DFT results

1. AlInSe3 [C2/m]: SevenNet-l3i5+D3(BJ) (machine-learned potential) V/N 25.7 Å³ per atom
2. HfTaTi4 [C2/m]: DFT-PBEsol V/N 17.6 Å³ per atom
3. Ag2CaZn2 [I4/mmm]: SG4 V/N 19.5 Å³ per atom
4. CdS2Sn [C2/m], +1.2% biaxial strain in the (001) plane: DFT-r2SCAN V/N 22.7 Å³ per atom